DFT results

Li3NdBi2S6 in C2/m by r²SCAN -> energy offset between the first and second valence bands 0.69 eV
monoclinic Tl₆At₅Br in C2/m by r²SCAN+rVV10 -> average Tl Bader charge 0.54 e, average At Bader charge -0.52 e, average Br Bader charge -0.68 e
monoclinic Na₂MnTi₂Se₆ in C2/m by r²SCAN shifted to the HSE06 gap -> theoretical optical absorption onset relative to Eg 0.08 eV, direct absorption edge (α = 10 μm⁻¹) 1.05 eV, coefficient of direct absorption for 589 nm light 21 per μm, theoretical maximum power conversion efficiency of a 0.5 μm thick solar cell from direct absorption 28.3 %
tetragonal LaMgZr₂ in P4mm by r²SCAN -> Mg quadrupolar coupling constant CQ (absolute value) 3.00 MHz, highest zero-field quadrupole resonance frequency of the Mg nuclei 0.900 MHz
C22H26Br2CuN2O4 in P-1 by HSE -> theoretical Eg 3.2 eV
tetragonal AgIn₂GaSn in P4/nmm by r²SCAN -> unscreened Drude plasma energy 7.21 eV, smallest principal Drude plasma energy ħω_p 5.37 eV, energy of the lowest plasmon mode 11.61 eV, plasmonic figure of merit −ε′/ε″ at 633 nm 1.9, opaque-surface solar absorptance α_sol 14 %, daylight transmittance of a 10 nm film 14 %
trigonal NaAgRuCl₆ in P-31c by r²SCAN shifted to the HSE06 gap -> ordinary refractive index at 589 nm 2.22, refractive index n in the crystallographic c direction at λ = 589 nm 2.72
ScFeGe in P-62m by r²SCAN -> Ge 4p electron count per atom (filled states) 3.5, occupied Ge 4p band center relative to the Fermi level -2.92 eV